At the LDA level, a two-dimensional structure of trigonal F₂HfO₆P₂ (P3̄m1) (2 monolayers) shows an electron affinity (EA) of 3.40 eV.

According to r²SCAN+SOC, orthorhombic Ir₂SiZr (001) (Cmcm) (13.8 Å slab) has a surface energy of 2.94 J/m2.

According to PBEsol, an As substitutional on Fe in rhombohedral BiFeO₃ (R3c) (1 of 8 replaced) (remark: doubtful: the moment doesn't fit the electron count, so bands are partly filled on this k-mesh) has a net spin magnetisation per cell of 4.75 μ_B and a maximum atom-resolved spin moment of 3.560 μ_B.

According to r²SCAN+rVV10, Cr2AlInSe6 (Cm) has a mean Al–neighbor distance (4 nearest neighbors) of 2.406 Å and a mean In–neighbor distance (4 nearest neighbors) of 2.561 Å.